Simulation summary

At the DFT (r2SCAN) level, intermetallic La2Ga2Sn (No. 63) shows a rigidity modulus of 41.9 GPa, an elastic modulus (E) of 103 GPa, a Poisson's coefficient ν of 0.23, a ρ of 6.56 g/cc, a modulus of hydrostatic compression of 63.5 GPa and a universal anisotropy factor AU of 0.34.